Simulation summary

We ran transition-state theory on HSE06-D3(BJ)//r2SCAN+rVV10 with a CCSD(T) cluster correction on the reaction NH3 → NH2* + H* (dissociative adsorption) on bare α-quartz SiO2(0001), closed by siloxane bridges (1.44 nm² cell) (remark: r2SCAN+rVV10 missed its lab check on barriers; another bond may react more easily; may be largely strain; the saddle may be that of another motion) and found that its base-10 logarithm of the forward reaction rate (s⁻¹ per vacant site) for the gaseous reactant at 1 Torr and 100 °C is -28.2, its base-10 logarithm of the forward reaction rate (s⁻¹ per vacant site) for the gaseous reactant at 1 Torr and 200 °C is -21.8, its base-10 logarithm of the forward reaction rate (s⁻¹ per vacant site) for the gaseous reactant at 1 Torr and 300 °C is -17.6 and its base-10 logarithm of the forward reaction rate (s⁻¹ per vacant site) for the gaseous reactant at 1 Torr and 400 °C is -14.6. We ran transition-state theory on r2SCAN+rVV10 on the reaction Si3H8(g) → Si3H7* + H* (dissociative adsorption) at two bonded surface atoms (bare Ge and bare Ge) on hydrogen-passivated germanium (110) surface outside the reaction site (periodic surface cell, 1.36 nm²) (remark: this method missed its lab check on barriers; a lower path may exist) and found that its log₁₀ of the rate of crossing the barrier from the gas, per free site, in s⁻¹, at p = 1 Torr and T = 300 °C is -2.8, its log₁₀ of the rate of crossing the barrier from the gas, per free site, in s⁻¹, at p = 1 Torr and T = 400 °C is -2.3, its log₁₀ of the rate of crossing the barrier from the gas, per free site, in s⁻¹, at p = 1 Torr and T = 500 °C is -2.0, its lg(k/s⁻¹), adsorbed state → TS, at 300 °C is 5.0, its lg(k/s⁻¹), adsorbed state → TS, at 400 °C is 6.1 and its lg(k/s⁻¹), adsorbed state → TS, at 500 °C is 6.8.